compound & symmetry & system & theory & remark & result \\
\hline
Co$_{8}$Fe & I4/mmm & uniaxial strain ε = -1% along [110] & GGA-PBEsol & - & average DOS within approximately ±0.2 eV of the Fermi level 1.044 states/eV per atom; spin polarization ratio near the Fermi energy -68.59 %; maximum site-projected spin moment 2.569 Bohr magnetons; E$_{strain}$ 0.575 meV/atom; axial stress under uniaxial loading (tensile positive) -1.811 GPa \\
Pb₂ZnNSb & P2₁/m & - & MGGAC & doubtful & average DOS within approximately ±0.2 eV of the Fermi level 0.291 states/eV per atom \\
CuHf$_{5}$Mn$_{4}$ & P4/mmm & - & GGA-PBEsol & - & average DOS within approximately ±0.2 eV of the Fermi level 1.067 states/eV per atom; spin polarization ratio near the Fermi energy -34.29 %; maximum site-projected spin moment 0.868 Bohr magnetons; MAE per atom (> 0 for easy axis) -0.032 meV/atom; magnetocrystalline anisotropy energy per unit volume (positive values favor an easy axis) -0.331 MJ/m³; orbital part of the moment on the most strongly magnetic element 0.002 Bohr magnetons \\
Co$_{3}$Cu$_{4}$Ti$_{3}$ & P3m1 & - & optPBE-vdW & - & average DOS within approximately ±0.2 eV of the Fermi level 0.947 states/eV per atom; spin polarization ratio near the Fermi energy -29.49 %; maximum site-projected spin moment 1.600 Bohr magnetons \\
InPb$_{3}$Pd$_{2}$ & Fmm2 & - & r²SCAN & - & average DOS within approximately ±0.2 eV of the Fermi level 0.394 states/eV per atom; VRH shear modulus G 24.35 GPa; VRH-averaged elastic modulus E 65.91 GPa; Poisson's ratio from the Hill-averaged bulk and shear moduli 0.353; polycrystalline P-wave velocity 3.053 km s⁻¹; transverse acoustic velocity v$_{T}$ in polycrystalline form 1.453 km s⁻¹ \\
Nb$_{2}$Ta$_{3}$Ti$_{4}$ & P-3m1 & - & LDA & - & average DOS within approximately ±0.2 eV of the Fermi level 1.822 states/eV per atom \\
TaMoCo6 & I4mm & - & GGA-PBEsol & - & average DOS within approximately ±0.2 eV of the Fermi level 1.101 states/eV per atom \\
Al$_{3}$Cu$_{2}$Ni & P4/mmm & same cell size and shape as AuCu$_{2}$Al$_{3}$ & GGA-PBEsol & - & average DOS within approximately ±0.2 eV of the Fermi level 0.313 states/eV per atom \\
Ag$_{5}$Ti$_{2}$ & I4/mmm & uniaxial strain ε = -1.5% along [100] & r²SCAN & - & average DOS within approximately ±0.2 eV of the Fermi level 0.426 states/eV per atom; E$_{strain}$ 1.256 meV/atom; axial stress under uniaxial loading (tensile positive) -1.557 GPa \\
CoFeNi$_{5}$ & R3m & - & optPBE-vdW & - & average DOS within approximately ±0.2 eV of the Fermi level 1.157 states/eV per atom; spin polarization ratio near the Fermi energy -68.24 %; maximum site-projected spin moment 2.408 Bohr magnetons \\
LaPdSiZn$_{2}$ & Imm2 & - & vdW-DF-cx & - & average DOS within approximately ±0.2 eV of the Fermi level 0.520 states/eV per atom \\
C$_{2}$Si$_{3}$ & Imma & - & OFR2 & - & average DOS within approximately ±0.2 eV of the Fermi level 0.190 states/eV per atom \\
PtSe$_{4}$W & R-3m & - & HSE & - & average DOS within approximately ±0.2 eV of the Fermi level 0.118 states/eV per atom \\
Co2SiGe & Cm & -1.6% uniaxial strain along [001] & GGA-PBEsol & - & average DOS within approximately ±0.2 eV of the Fermi level 0.560 states/eV per atom; E$_{strain}$ 3.248 meV/atom; axial stress under uniaxial loading (tensile positive) -5.292 GPa \\
S$_{3}$Sn$_{2}$Te$_{3}$Zr & P3m1 & uniaxial strain ε = +0.8% along [11-20] & mTASK & - & average DOS within approximately ±0.2 eV of the Fermi level 0.146 states/eV per atom \\
Hg$_{3}$Pt$_{2}$Y$_{3}$ & P-62m & - & TPSS & - & average DOS within approximately ±0.2 eV of the Fermi level 0.625 states/eV per atom \\